r2SCAN+rVV10 and r2SCAN gives the indium gallium antimonide InGa2Sb3 (No. 9) (remark: signs depend on the cell's orientation) a piezo constant e11 of -0.16 C/m², a piezo constant e12 of 0.17 C/m², a piezo constant e13 of 0.00 C/m², a piezo constant e15 of -0.12 C/m², a piezo constant e24 of -0.11 C/m² and a piezo constant e26 of 0.16 C/m².

r2SCAN gives YAgSeS (No. 4) (remark: signs depend on the cell's orientation) a piezo constant e34 of 0.14 C/m² and a piezo constant e36 of -0.07 C/m².

r2SCAN+rVV10 and r2SCAN gives Cd8Te7Se (No. 216) (remark: signs depend on the cell's orientation) a piezo constant e14 of -0.10 C/m².

r2SCAN gives Cs2Al2Si3O10 (No. 43) (remark: signs depend on the cell's orientation) a piezo constant e15 of 0.13 C/m², a piezo constant e24 of -0.19 C/m², a piezo constant e31 of 0.04 C/m², a piezo constant e32 of 0.07 C/m² and a piezo constant e33 of 0.34 C/m².